Relaxed structures from a DFT study of Mo on Pt's site at the 1/2⟨110⟩ 60° dislocation in Pt (Fm-3m)

They can include metastable forms and reference structures, such as a clean host or a free molecule. Learned potentials proposed many of the starting structures, and made any amorphous part.

The defect in the dipole's cell (MoPt629), relaxed in PBEsol with the first 432 atoms held:
630
Lattice="42.2779 0 -0.6929 1.1936 27.1104 0.6847 0 0 8.3149" pbc="T T T"
Pt 24.826 0.915 -0.37
Pt 29.762 0.766 -0.285
Pt 19.886 1.14 -0.294
Pt 26.504 3.087 -0.287
Pt 14.929 1.365 -0.198
Pt 28.166 5.28 -0.194
Pt 23.306 5.441 -0.23
Pt 25.012 7.633 -0.173
Pt 31.406 2.979 -0.138
Pt 41.211 3.319 -0.053
Pt 34.724 0.798 -0.013
Pt 39.685 1.034 0.012
Pt 36.293 3.096 -0.031
Pt 23.578 12.271 -0.046
Pt 20.491 14.74 0.061
Pt 22.11 16.962 0.119
Pt 6.497 8.136 0.16
Pt 23.827 19.183 0.162
Pt 19.104 19.406 0.208
Pt 25.807 21.382 0.175
Pt 20.867 21.591 0.25
Pt 27.601 23.53 0.167
Pt 29.29 25.69 0.233
Pt 3.283 10.302 0.276
Pt 22.611 23.738 0.27
Pt 24.325 25.874 0.278
Pt 1.832 7.935 0.397
Pt 19.376 26.111 0.375
Pt 3.902 3.552 0.641
Pt 0.425 5.613 0.55
Pt 34.325 25.638 0.584
Pt 2.385 1.282 0.67
Pt 5.384 5.79 0.67
Pt 7.409 1.505 0.841
Pt 42.799 23.824 0.782
Pt 39.347 25.862 0.753
Pt 27.291 0.828 1.023
Pt 22.359 1.022 1.047
Pt 17.409 1.259 1.143
Pt 24.053 3.176 1.091
Pt 12.444 1.446 1.191
Pt 28.954 3.017 1.151
Pt 19.124 3.394 1.151
Pt 9.064 3.68 1.159
Pt 25.738 5.352 1.16
Pt 20.866 5.542 1.173
Pt 15.929 5.752 1.247
Pt 22.625 7.728 1.214
Pt 32.248 0.738 1.261
Pt 33.849 3.011 1.324
Pt 14.135 3.605 1.255
Pt 10.762 5.854 1.346
Pt 17.899 7.949 1.26
Pt 13.284 8.148 1.343
Pt 24.306 9.941 1.27
Pt 19.616 10.17 1.302
Pt 37.2 0.908 1.405
Pt 42.171 1.156 1.377
Pt 38.747 3.204 1.353
Pt 8.763 8.133 1.436
Pt 14.958 10.408 1.369
Pt 21.236 12.392 1.36
Pt 16.558 12.638 1.411
Pt 22.828 14.614 1.423
Pt 2.049 26.11 1.411
Pt 7.009 26.345 1.436
Pt 10.299 10.499 1.458
Pt 11.866 12.784 1.473
Pt 18.149 14.861 1.467
Pt 13.451 15.044 1.499
Pt 8.742 15.061 1.545
Pt 19.773 17.083 1.526
Pt 15.062 17.283 1.539
Pt 10.327 17.362 1.539
Pt 7.154 19.589 1.536
Pt 3.893 21.74 1.505
Pt 8.726 21.892 1.52
Pt 5.439 24.047 1.453
Pt 5.625 10.413 1.583
Pt 7.17 12.741 1.56
Pt 4.032 14.919 1.631
Pt 5.595 17.263 1.58
Pt 21.477 19.298 1.577
Pt 2.381 19.417 1.591
Pt 16.719 19.502 1.596
Pt 11.931 19.631 1.558
Pt 23.322 21.483 1.603
Pt 13.566 21.857 1.617
Pt 25.098 23.625 1.606
Pt 10.327 24.161 1.561
Pt 26.805 25.769 1.621
Pt 4.186 8.041 1.68
Pt 18.426 21.693 1.653
Pt 20.14 23.853 1.695
Pt 15.229 24.049 1.711
Pt 31.791 25.648 1.723
Pt 21.849 25.993 1.715
Pt 11.971 26.372 1.709
Pt 16.908 26.219 1.792
Pt 2.878 5.714 1.933
Pt 1.406 3.435 2.005
Pt 4.893 1.414 2.082
Pt 36.84 25.73 2.113
Pt 41.839 25.987 2.124
Pt 6.46 3.672 2.175
Pt 24.826 0.915 2.402
Pt 29.762 0.766 2.487
Pt 19.886 1.14 2.478
Pt 9.943 1.492 2.474
Pt 26.504 3.087 2.484
Pt 21.594 3.28 2.498
Pt 23.306 5.441 2.541
Pt 14.929 1.365 2.573
Pt 31.406 2.979 2.634
Pt 16.637 3.508 2.587
Pt 28.166 5.28 2.577
Pt 18.411 5.65 2.59
Pt 8.079 5.824 2.644
Pt 25.012 7.633 2.599
Pt 20.252 7.835 2.617
Pt 36.293 3.096 2.741
Pt 41.211 3.319 2.719
Pt 11.615 3.668 2.662
Pt 13.394 5.828 2.683
Pt 15.576 8.061 2.684
Pt 21.955 10.049 2.667
Pt 17.285 10.295 2.717
Pt 23.578 12.271 2.726
Pt 34.724 0.798 2.759
Pt 39.685 1.034 2.783
Pt 11.017 8.177 2.773
Pt 12.629 10.482 2.798
Pt 18.898 12.518 2.77
Pt 14.214 12.732 2.826
Pt 20.491 14.74 2.833
Pt 2.986 23.939 2.84
Pt 4.534 26.236 2.789
Pt 6.497 8.136 2.932
Pt 7.97 10.47 2.898
Pt 9.519 12.784 2.899
Pt 15.803 14.967 2.87
Pt 11.096 15.078 2.904
Pt 22.11 16.962 2.891
Pt 17.423 17.193 2.923
Pt 7.96 17.331 2.938
Pt 12.695 17.344 2.923
Pt 23.827 19.183 2.934
Pt 4.767 19.512 2.939
Pt 9.541 19.634 2.925
Pt 25.807 21.382 2.947
Pt 1.466 21.637 2.916
Pt 6.312 21.83 2.886
Pt 11.142 21.902 2.95
Pt 27.601 23.53 2.939
Pt 7.883 24.131 2.87
Pt 9.486 26.403 2.935
Pt 3.283 10.302 3.048
Pt 4.817 12.664 3.001
Pt 6.387 15.004 2.968
Pt 3.231 17.173 3.01
Pt 19.104 19.406 2.98
Pt 14.325 19.58 2.967
Pt 20.867 21.591 3.021
Pt 15.994 21.783 3.035
Pt 22.611 23.738 3.042
Pt 12.779 24.121 3.044
Pt 29.29 25.69 3.004
Pt 24.325 25.874 3.05
Pt 17.681 23.958 3.103
Pt 19.376 26.111 3.147
Pt 1.832 7.935 3.169
Pt 14.443 26.308 3.173
Pt 0.425 5.613 3.322
Pt 2.385 1.282 3.441
Pt 3.902 3.552 3.412
Pt 5.385 5.79 3.442
Pt 34.325 25.638 3.356
Pt 39.347 25.862 3.524
Pt 7.409 1.505 3.613
Pt 42.799 23.824 3.553
Pt 27.291 0.828 3.794
Pt 22.359 1.022 3.818
Pt 17.409 1.259 3.915
Pt 28.954 3.017 3.923
Pt 24.053 3.176 3.863
Pt 19.124 3.394 3.923
Pt 9.064 3.68 3.931
Pt 25.738 5.352 3.931
Pt 20.866 5.543 3.944
Pt 32.248 0.738 4.032
Pt 12.444 1.446 3.963
Pt 14.135 3.605 4.027
Pt 15.929 5.752 4.018
Pt 22.625 7.728 3.986
Pt 17.9 7.949 4.032
Pt 24.306 9.941 4.042
Pt 42.171 1.156 4.149
Pt 33.849 3.011 4.096
Pt 38.747 3.204 4.125
Pt 10.763 5.854 4.118
Pt 13.284 8.148 4.114
Pt 19.616 10.17 4.074
Pt 14.958 10.408 4.14
Pt 21.236 12.392 4.132
Pt 37.2 0.908 4.177
Pt 8.763 8.133 4.208
Pt 10.299 10.499 4.23
Pt 16.558 12.638 4.183
Pt 11.866 12.784 4.245
Pt 22.828 14.614 4.195
Pt 18.149 14.861 4.239
Pt 5.439 24.047 4.225
Pt 2.049 26.11 4.182
Pt 7.009 26.345 4.208
Pt 7.17 12.741 4.331
Pt 13.451 15.044 4.271
Pt 8.742 15.061 4.316
Pt 19.773 17.083 4.298
Pt 15.062 17.283 4.311
Pt 10.327 17.362 4.311
Pt 21.477 19.298 4.349
Pt 7.153 19.589 4.308
Pt 11.931 19.631 4.33
Pt 3.893 21.74 4.277
Pt 8.726 21.892 4.292
Pt 10.327 24.161 4.332
Pt 5.625 10.413 4.355
Pt 4.032 14.919 4.403
Pt 5.595 17.263 4.352
Pt 2.381 19.417 4.362
Pt 16.719 19.502 4.367
Pt 23.322 21.483 4.375
Pt 18.426 21.693 4.425
Pt 13.566 21.857 4.389
Pt 25.097 23.625 4.377
Pt 26.805 25.769 4.392
Pt 4.186 8.041 4.452
Pt 20.14 23.853 4.467
Pt 15.229 24.049 4.482
Pt 31.791 25.648 4.495
Pt 21.849 25.992 4.487
Pt 11.971 26.372 4.48
Pt 16.908 26.219 4.564
Pt 2.878 5.714 4.705
Pt 1.406 3.435 4.777
Pt 4.894 1.414 4.854
Pt 6.46 3.672 4.947
Pt 36.84 25.729 4.884
Pt 41.839 25.987 4.895
Pt 24.826 0.915 5.174
Pt 19.886 1.14 5.25
Pt 9.943 1.492 5.246
Pt 29.762 0.766 5.259
Pt 14.929 1.365 5.345
Pt 26.504 3.087 5.256
Pt 21.594 3.28 5.27
Pt 28.166 5.28 5.349
Pt 23.306 5.441 5.313
Pt 31.406 2.979 5.406
Pt 16.638 3.508 5.359
Pt 11.615 3.668 5.433
Pt 18.412 5.65 5.362
Pt 8.079 5.824 5.416
Pt 25.012 7.633 5.37
Pt 20.252 7.835 5.389
Pt 21.955 10.049 5.439
Pt 34.724 0.798 5.53
Pt 36.293 3.096 5.513
Pt 41.211 3.319 5.491
Pt 13.394 5.828 5.455
Pt 15.576 8.061 5.456
Pt 11.017 8.177 5.545
Pt 17.285 10.295 5.489
Pt 23.578 12.271 5.498
Pt 18.898 12.518 5.542
Pt 39.685 1.034 5.555
Pt 12.629 10.482 5.569
Pt 14.214 12.732 5.597
Pt 20.491 14.74 5.604
Pt 15.803 14.967 5.641
Pt 2.986 23.939 5.612
Pt 7.883 24.131 5.642
Pt 4.534 26.236 5.56
Pt 6.497 8.136 5.703
Pt 7.97 10.47 5.67
Pt 9.519 12.784 5.67
Pt 6.387 15.004 5.739
Pt 11.096 15.078 5.675
Pt 22.11 16.962 5.663
Pt 17.423 17.193 5.695
Pt 7.96 17.331 5.71
Pt 12.695 17.344 5.695
Pt 23.827 19.183 5.705
Pt 4.767 19.512 5.711
Pt 9.541 19.634 5.697
Pt 14.325 19.58 5.739
Pt 25.806 21.382 5.718
Pt 1.465 21.637 5.688
Pt 6.312 21.83 5.658
Pt 11.142 21.902 5.722
Pt 27.6 23.529 5.711
Pt 9.486 26.403 5.706
Pt 3.283 10.302 5.819
Pt 4.817 12.664 5.772
Pt 3.231 17.173 5.782
Pt 19.104 19.406 5.751
Pt 20.867 21.591 5.793
Pt 15.994 21.783 5.807
Pt 22.61 23.738 5.813
Pt 12.779 24.121 5.815
Pt 29.29 25.69 5.776
Pt 24.325 25.874 5.822
Pt 1.832 7.935 5.94
Pt 17.68 23.958 5.875
Pt 19.376 26.111 5.919
Pt 14.443 26.308 5.944
Pt 0.425 5.613 6.093
Pt 34.325 25.638 6.127
Pt 2.385 1.282 6.213
Pt 3.902 3.552 6.184
Pt 5.385 5.79 6.213
Pt 42.799 23.824 6.325
Pt 39.347 25.862 6.296
Pt 7.409 1.505 6.384
Pt 27.291 0.828 6.566
Pt 22.359 1.022 6.59
Pt 24.053 3.176 6.634
Pt 17.409 1.259 6.687
Pt 12.444 1.446 6.735
Pt 28.954 3.017 6.695
Pt 19.124 3.394 6.695
Pt 9.064 3.68 6.702
Pt 25.738 5.352 6.703
Pt 20.866 5.543 6.716
Pt 32.248 0.738 6.804
Pt 14.135 3.605 6.798
Pt 15.929 5.752 6.79
Pt 22.625 7.728 6.758
Pt 17.9 7.949 6.803
Pt 24.306 9.941 6.814
Pt 19.616 10.17 6.846
Pt 37.2 0.908 6.948
Pt 42.171 1.156 6.921
Pt 33.849 3.011 6.867
Pt 38.747 3.204 6.897
Pt 10.762 5.854 6.889
Pt 13.284 8.148 6.886
Pt 14.958 10.408 6.912
Pt 21.236 12.392 6.904
Pt 8.763 8.133 6.98
Pt 10.299 10.499 7.002
Pt 16.558 12.638 6.954
Pt 11.866 12.784 7.017
Pt 22.828 14.614 6.966
Pt 18.149 14.861 7.011
Pt 13.451 15.044 7.042
Pt 3.893 21.74 7.048
Pt 5.439 24.047 6.996
Pt 2.049 26.11 6.954
Pt 7.009 26.345 6.979
Pt 5.625 10.413 7.126
Pt 7.17 12.741 7.103
Pt 8.742 15.061 7.088
Pt 19.773 17.083 7.07
Pt 5.595 17.263 7.123
Pt 15.062 17.283 7.083
Pt 10.327 17.362 7.083
Pt 21.477 19.298 7.12
Pt 2.381 19.417 7.134
Pt 16.719 19.502 7.139
Pt 7.153 19.589 7.08
Pt 11.931 19.631 7.101
Pt 23.322 21.483 7.147
Pt 8.726 21.892 7.063
Pt 25.097 23.625 7.149
Pt 10.327 24.161 7.104
Pt 4.186 8.041 7.224
Pt 4.032 14.919 7.174
Pt 18.426 21.693 7.196
Pt 13.566 21.857 7.16
Pt 20.14 23.853 7.239
Pt 26.805 25.769 7.164
Pt 15.229 24.049 7.254
Pt 31.791 25.648 7.266
Pt 21.849 25.992 7.259
Pt 16.908 26.219 7.336
Pt 11.971 26.372 7.252
Pt 1.406 3.435 7.549
Pt 2.878 5.714 7.477
Pt 4.893 1.414 7.625
Pt 6.46 3.672 7.718
Pt 36.84 25.729 7.656
Pt 41.839 25.987 7.667
Pt 9.943 1.492 8.018
Pt 21.594 3.28 8.042
Pt 16.637 3.508 8.131
Pt 18.411 5.65 8.134
Pt 11.615 3.668 8.205
Pt 8.079 5.824 8.187
Pt 13.393 5.828 8.227
Pt 20.252 7.835 8.16
Pt 15.576 8.061 8.227
Pt 21.955 10.049 8.211
Pt 11.017 8.177 8.317
Pt 17.285 10.295 8.261
Pt 12.629 10.482 8.341
Pt 18.898 12.518 8.314
Pt 4.533 26.236 8.332
Pt 7.97 10.47 8.442
Pt 14.214 12.732 8.369
Pt 9.519 12.784 8.442
Pt 15.803 14.967 8.413
Pt 11.096 15.078 8.447
Pt 6.312 21.83 8.429
Pt 2.986 23.939 8.384
Pt 7.883 24.131 8.414
Pt 4.817 12.664 8.544
Pt 6.387 15.004 8.511
Pt 17.423 17.193 8.467
Pt 7.96 17.331 8.482
Pt 12.695 17.344 8.467
Pt 4.767 19.512 8.483
Pt 9.541 19.634 8.468
Pt 14.325 19.58 8.511
Pt 1.465 21.637 8.46
Pt 11.142 21.902 8.493
Pt 9.485 26.403 8.478
Pt 3.231 17.173 8.554
Pt 15.994 21.783 8.578
Pt 17.68 23.958 8.647
Pt 12.779 24.121 8.587
Pt 14.443 26.308 8.716
Pt 40.859 10.074 -0.262
Pt 42.4 12.443 -0.333
Pt 39.253 14.58 -0.255
Pt 39.348 7.724 -0.168
Pt 36.136 9.898 -0.158
Pt 37.713 12.214 -0.206
Pt 33.007 5.255 -0.098
Pt 37.837 5.404 -0.083
Pt 29.797 7.503 -0.135
Pt 34.577 7.567 -0.114
Pt 31.406 9.786 -0.116
Pt 26.67 9.853 -0.117
Pt 28.283 12.096 -0.077
Pt 33.008 12.128 -0.124
Pt 29.866 14.36 -0.054
Mo 34.551 14.411 -0.134
Pt 25.168 14.495 0.011
Pt 31.415 16.65 -0.041
Pt 32.961 18.99 -0.023
Pt 26.767 16.725 0.051
Pt 28.44 18.987 0.076
Pt 30.988 21.286 0.074
Pt 32.676 23.461 0.272
Pt 36.346 21.344 0.76
Pt 37.828 23.59 0.783
Pt 41.307 21.53 0.871
Pt 39.895 19.207 1.022
Pt 40.055 12.329 1.122
Pt 41.607 14.702 1.062
Pt 38.434 16.836 1.143
Pt 30.592 5.237 1.245
Pt 27.405 7.557 1.228
Pt 41.733 7.829 1.163
Pt 38.499 9.966 1.188
Pt 35.34 12.179 1.214
Pt 36.883 14.47 1.184
Pt 35.418 5.316 1.307
Pt 40.267 5.506 1.277
Pt 32.192 7.515 1.268
Pt 36.962 7.634 1.254
Pt 29.039 9.795 1.27
Pt 33.774 9.833 1.253
Pt 30.64 12.069 1.288
Pt 25.927 12.167 1.323
Pt 32.236 14.359 1.271
Pt 33.767 16.636 1.272
Pt 35.229 18.99 1.252
Pt 27.513 14.404 1.367
Pt 29.094 16.656 1.395
Pt 30.705 18.965 1.418
Pt 24.439 16.839 1.474
Pt 26.149 19.072 1.507
Pt 28.348 21.309 1.508
Pt 30.122 23.471 1.532
Pt 33.656 21.311 1.566
Pt 0.936 10.184 1.744
Pt 2.469 12.557 1.679
Pt 0.866 17.07 1.683
Pt 35.274 23.469 2.023
Pt 40.326 23.708 2.187
Pt 42.272 19.314 2.337
Pt 38.855 21.428 2.259
Pt 42.401 12.442 2.438
Pt 40.788 16.957 2.448
Pt 40.859 10.073 2.512
Pt 39.264 14.586 2.521
Pt 37.541 19.104 2.506
Pt 29.801 7.509 2.636
Pt 39.349 7.723 2.603
Pt 36.136 9.881 2.618
Pt 37.696 12.226 2.566
Pt 34.562 14.4 2.596
Pt 36.107 16.736 2.616
Pt 33.006 5.253 2.673
Pt 37.839 5.398 2.687
Pt 34.579 7.559 2.656
Pt 31.404 9.78 2.655
Pt 26.669 9.853 2.654
Pt 28.278 12.096 2.695
Pt 32.983 12.077 2.656
Pt 29.858 14.355 2.721
Pt 31.432 16.634 2.726
Pt 25.163 14.496 2.78
Pt 26.765 16.727 2.823
Pt 28.437 18.989 2.848
Pt 32.956 19.002 2.751
Pt 30.98 21.287 2.846
Pt 32.674 23.461 3.043
Pt 1.684 14.816 3.074
Pt 36.355 21.352 3.531
Pt 41.306 21.53 3.643
Pt 37.835 23.592 3.553
Pt 41.628 14.704 3.834
Pt 39.896 19.207 3.794
Pt 41.733 7.828 3.934
Pt 40.051 12.331 3.89
Pt 38.448 16.841 3.916
Pt 30.591 5.238 4.016
Pt 40.266 5.506 4.049
Pt 32.192 7.508 4.041
Pt 27.406 7.557 3.999
Pt 36.968 7.613 4.027
Pt 29.034 9.794 4.043
Pt 33.772 9.81 4.027
Pt 38.496 9.967 3.957
Pt 35.338 12.149 4.002
Pt 36.9 14.483 3.972
Pt 35.222 19.013 4.027
Pt 35.417 5.311 4.08
Pt 30.627 12.062 4.061
Pt 25.923 12.165 4.095
Pt 27.493 14.405 4.139
Pt 32.215 14.353 4.059
Pt 33.762 16.666 4.06
Pt 29.096 16.652 4.163
Pt 24.44 16.838 4.247
Pt 30.701 18.961 4.186
Pt 26.148 19.072 4.279
Pt 28.347 21.309 4.28
Pt 33.676 21.328 4.338
Pt 30.122 23.471 4.305
Pt 0.936 10.184 4.515
Pt 2.468 12.558 4.451
Pt 0.87 17.072 4.455
Pt 35.284 23.475 4.796
Pt 38.853 21.427 5.033
Pt 40.326 23.708 4.96
Pt 42.272 19.313 5.11
Pt 42.401 12.441 5.21
Pt 40.79 16.955 5.222
Pt 40.859 10.073 5.28
Pt 37.693 12.228 5.34
Pt 39.262 14.584 5.284
Pt 37.54 19.101 5.277
Pt 33.006 5.253 5.447
Pt 29.801 7.509 5.409
Pt 34.579 7.559 5.43
Pt 39.349 7.723 5.375
Pt 31.404 9.78 5.427
Pt 26.669 9.853 5.427
Pt 36.136 9.883 5.384
Pt 32.982 12.078 5.414
Pt 34.549 14.408 5.444
Pt 36.107 16.736 5.373
Pt 37.839 5.399 5.463
Pt 28.278 12.096 5.467
Pt 29.858 14.356 5.484
Pt 31.431 16.64 5.502
Pt 32.952 19.016 5.519
Pt 25.164 14.496 5.557
Pt 26.766 16.727 5.594
Pt 28.438 18.988 5.619
Pt 30.987 21.288 5.615
Pt 32.677 23.46 5.815
Pt 1.684 14.815 5.85
Pt 36.346 21.341 6.307
Pt 37.829 23.59 6.325
Pt 41.307 21.529 6.414
Pt 41.607 14.701 6.606
Pt 39.893 19.205 6.566
Pt 41.733 7.829 6.706
Pt 38.5 9.966 6.725
Pt 40.053 12.329 6.658
Pt 38.435 16.833 6.69
Pt 30.591 5.237 6.788
Pt 40.267 5.506 6.821
Pt 32.191 7.514 6.814
Pt 27.405 7.557 6.77
Pt 36.961 7.635 6.799
Pt 29.039 9.795 6.815
Pt 33.773 9.832 6.801
Pt 30.64 12.07 6.834
Pt 35.334 12.185 6.792
Pt 32.232 14.364 6.848
Pt 36.88 14.474 6.761
Pt 33.763 16.637 6.842
Pt 35.227 18.983 6.797
Pt 35.418 5.317 6.852
Pt 25.927 12.167 6.868
Pt 27.514 14.404 6.91
Pt 29.094 16.656 6.932
Pt 24.44 16.839 7.019
Pt 30.704 18.968 6.958
Pt 26.149 19.072 7.051
Pt 28.348 21.309 7.052
Pt 33.66 21.31 7.11
Pt 30.122 23.471 7.077
Pt 2.469 12.556 7.223
Pt 0.867 17.069 7.228
Pt 0.936 10.184 7.287
Pt 35.276 23.468 7.567
Pt 40.328 23.711 7.731
Pt 38.859 21.437 7.802
Pt 42.271 19.313 7.881
Pt 40.785 16.955 7.993
Pt 37.542 19.102 8.05
Pt 36.085 16.686 8.153
Pt 1.679 14.815 8.619
